DFT results

Q: What does r2SCAN+rVV10 give for tetragonal ZrO2:Ti (P42/nmc, Ti at 37.5% of cations) (no applied stress, one SQS realization with cell contents Zr20Ti12O64) (remark: the tetragonal cell is distorted, and is tetragonal only on average)?
A: The mean Z* of Ti is 5.50 e, the mean Z* of Zr is 5.54 e and the mean Z* of O is -2.76 e.

Task: estimate the r2SCAN+rVV10 result for Ti-substituted Pca2₁ HfO2, 12.5% of cation sites ((111) epitaxial film, 0% biaxial strain, alloy modeled by one Hf28Ti4O64 SQS).
Answer: mean Z* of Ti 5.23 e, mean Z* of Hf 5.26 e and mean Z* of O -2.63 e

Task: estimate the r2SCAN+rVV10 result for monoclinic ZrO2 (P21/c) alloyed with Ti at 6.25% of the metal sites (Zr30Ti2O64 SQS supercell, one configuration, matched to the polar phase's (001) plane at +1% biaxial strain, own lowest-energy orientation).
Answer: mean Z* of Ti 5.13 e, mean Z* of Zr 5.31 e and mean Z* of O -2.65 e

Task: estimate the r2SCAN+rVV10 result for monoclinic Hf0.5Zr0.5O2 (P21/c) alloyed with Ti at 6.25% of the metal sites (Hf15Zr15Ti2O64 SQS supercell, one configuration, matched to the polar phase's (001) plane at +3% biaxial strain, own lowest-energy orientation).
Answer: mean Z* of Ti 5.10 e, mean Z* of Hf 5.19 e, mean Z* of Zr 5.27 e and mean Z* of O -2.61 e